Simulation summary

When NH2O⁻-mediated Si–P bond cleavage in SiH2(OH)–PH2 in water, a cluster model of phosphorus-doped silicon (3 added explicit waters, c(etchant) = 1 mol/L, along the associative path) is calculated with ωB97M-V/SMD//B3LYP-D4 (remark: this method missed its lab check), the electronic energy ΔE of the prereaction complex referenced to the free reactants is -79.6 kJ mol⁻¹, the electronic energy ΔE of the first TS (formation of the silicon-oxygen bond) with the isolated reactants as zero is -47.6 kJ mol⁻¹, the Eel(INT1, adduct) − Eel(separated reactants) is -76.6 kJ mol⁻¹, the TS2 electronic energy (Si-P bond breaks, vs. free reactants) is -57.5 kJ mol⁻¹, the electronic energy of the second intermediate (bond cleaved, new group on the central atom) relative to the separated reactants is -75.5 kJ mol⁻¹ and the ΔE(TS3, H transfer) relative to isolated reactants is -64.0 kJ mol⁻¹.

We ran r2SCAN on r2SCAN+rVV10 geometries on a slab model of the tetragonal Hf0.5Zr0.5O2 (101) surface (P42/nmc, free-standing, 6 cation layers) (indexed on a 3.6 × 3.6 × 5.2 Å cell, Hf and Zr in alternate planes, with 2 H2O taken up on each face, doped with 1 La for Hf and 1 interstitial H per 45 Å² cell, dopants in the middle layers) (remark: not checked against measurements) and found that its dopant formation energy with H2O and hexagonal La2O3 as sources and monoclinic HfO2 as sink is -0.105 eV per La.